Simulation summary

Crystal  Symmetry  Case  Theory  Volume [Å3/atom]
orthorhombic Cd-La-Rh compound Cd2LaRh  #63  +1% axial strain in the [010] direction  r2SCAN meta-GGA  22.9